crystal	system	theory	remark	free-surface segregation energy from an interstitial site in bulk CuAl2 (negative if bound) (solute on the TaN fracture surface) [eV]
interstitial N at the coincidence heterointerface joining Al-terminated θ-phase CuAl2(001) to Ta-terminated WC-structured TaN(0001)	1 solute per 1.08 nm², 3:15 surface unit cell match, twist angle 15°, TaN strain 0.1% and -3.7%	r2SCAN meta-GGA	not checked against measurements; an idealized interface, with no sites tried inside the TaN; the host has moments that may be an artifact; the conductor would break within itself first; the fracture surfaces are metastable	-1.34